DFT results

compound  symmetry  case  theory  remark  result
Ti3MoRu2  P4/mmm, No. 123  -  r²SCAN+SOC  -  density of states within about 0.4 eV of the Fermi level 0.651 states/eV per atom
NaScCu2Cl6  R-3, No. 148  -  HSE06  -  computed band gap 3.65 eV
W3Ga  Pm-3n, No. 223  -  PBEsol  -  density of states within about 0.2 eV of the Fermi level 0.381 states/eV per atom; shear modulus (Hill average) 143.8 GPa; Young's modulus (Hill average) 368.0 GPa; elastic constant C11 546.5 GPa; elastic constant C12 143.8 GPa; elastic constant C44 114.5 GPa
Li3Ag2AuF6  C2/m, No. 12  -  HSE06  -  computed smallest direct gap 3.354 eV
BiSb3Se4Te2  Cm, No. 8  -  HSE06  doubtful: it includes the strain energy of another functional's geometry  formation energy -0.23 eV/atom
KLi6PO6  R-3m, No. 166  -  PBEsol  -  elastic constant C13 47.97 GPa; elastic constant C33 235.4 GPa; elastic constant C44 73.22 GPa; Poisson's ratio (Hill average) 0.236; longitudinal speed of sound in a polycrystal 8.304 km/s; transverse speed of sound in a polycrystal 4.880 km/s
Zr2CoNi  P21/m  at 8 GPa  PET-OMAD-S (machine-learned potential)  without LO-TO splitting  highest zone-center phonon 248 cm-1
NbWB2  Pmc21, No. 26  -  PBEsol  -  volume 10.7 Å³/atom